Computed values

We ran PBEsol+DMFT at 600 K with a fixed double counting on Fe2P-type palladium silicide and found that its magnetic ions' share of the states at the poorer edge of the gap by DMFT, taken as 0 if there is no gap or a wide band sets it is 0.00 %.

We ran PBEsol+DMFT at 600 K with a fixed double counting on tetragonal Mn₃PdGa₈ in P4/mmm, No. 123 (double counting: fixed, bands: pbesol, kelvin: 600) and found that its magnetic ions' share of the states at the poorer edge of the gap by DMFT, taken as 0 if there is no gap or a wide band sets it is 0.00 %.